SrIn2 intermetallic in P6_3/mmc, hexagonal by r2SCAN → In quadrupolar coupling constant CQ (absolute value) 92.7 MHz, highest In NQR frequency 15.5 MHz
Hf2ON2 in P1 by r2SCAN + SOC → spin splitting of the valence band 15 meV, conduction band spin-splitting energy 0.00 meV, conduction-band spin-splitting constant α 0.07 eV Å
copper iron chromium telluride (CuFeCrTe4) in P4_122, tetragonal by r2SCAN → Cu 3d electron count per atom (filled states) 9.8, centroid of the occupied Cu 3d PDOS (EF = 0) -2.77 eV, Fe 3d electron count per atom (filled states) 6.6, centroid of the occupied Fe 3d PDOS (EF = 0) -2.99 eV, Cr 3d electron count per atom (filled states) 4.9, centroid of the occupied Cr 3d PDOS (EF = 0) -2.26 eV
VNi5Ga4 intermetallic in P4/mmm, tetragonal by r2SCAN → local magnetic moment on V 1.22 Bohr magnetons
lutetium iridium germanide (LuIrGe) in Pnma, orthorhombic by r2SCAN → Ge 4s electron count per atom (filled states) 1.3, centroid of the occupied Ge 4s PDOS (EF = 0) -9.67 eV, Ge 4p electron count per atom (filled states) 2.9, centroid of the occupied Ge 4p PDOS (EF = 0) -3.87 eV
iron cobalt ruthenium phosphide (Fe2CoRuP2) in Pmc2_1, orthorhombic by r2SCAN → average volume of iron atoms by Bader partitioning 9.7 Å^3, average volume of cobalt atoms by Bader partitioning 9.5 Å^3, average volume of ruthenium atoms by Bader partitioning 13.7 Å^3, average volume of phosphorus atoms by Bader partitioning 12.6 Å^3
Y3In3TiSe8 in R-3m by HSE06 → calculated energy band gap 0.00 eV
Fe6RhPd intermetallic in Cmmm, orthorhombic by r2SCAN → Fe 3d projected DOS at the Fermi level (states/eV per Fe atom) 0.54, Rh 4d projected DOS at the Fermi level (states/eV per Rh atom) 0.31, Pd 4d projected DOS at the Fermi level (states/eV per Pd atom) 0.45
yttrium magnesium titanium sulfide (YMgTiS4) in Imma, orthorhombic by HSE06 → calculated direct gap Eg^dir 2.13 eV
rubidium lanthanum magnesium selenide (RbLaMgSe3) in Cmcm, orthorhombic by r2SCAN+rVV10 → effective mass of holes in the a direction 1.1 m0, hole effective mass along [010] 4.5 m0, effective hole mass along the crystallographic c axis 9.3 m0
Ca3Co2Ga9 intermetallic in Immm, orthorhombic by r2SCAN → density of states at the Fermi level 0.34 per eV per atom
Cs4Ce3AgS8 in R-3m by r2SCAN+rVV10 → average volume of cesium atoms by Bader partitioning 35.8 Å^3, average volume of silver atoms by Bader partitioning 21.1 Å^3, average volume of cerium atoms by Bader partitioning 19.2 Å^3, average volume of sulfur atoms by Bader partitioning 31.5 Å^3
Y5Co2Pt intermetallic in I4/mcm, tetragonal by r2SCAN → magnetic moment per atom 0.00 μB per atom
C5H9NO6S in P-1, triclinic by r2SCAN+rVV10 → N 2p electron count per atom (filled states) 3.9, occupied N 2p band center relative to the valence band maximum -7.33 eV, S 3p electron count per atom (filled states) 4.2, occupied S 3p band center relative to the valence band maximum -2.09 eV
KCrP2S7 in C2 by HSE06 → calculated direct gap Eg^dir 3.08 eV
lithium cerium protactinium selenide (Li3Ce3PaSe8) in R-3m, rhombohedral by r2SCAN+rVV10 → Pa–Se nearest-neighbor distance 2.86 Å, Li–Se nearest-neighbor distance 2.88 Å, Ce–Se nearest-neighbor distance 2.96 Å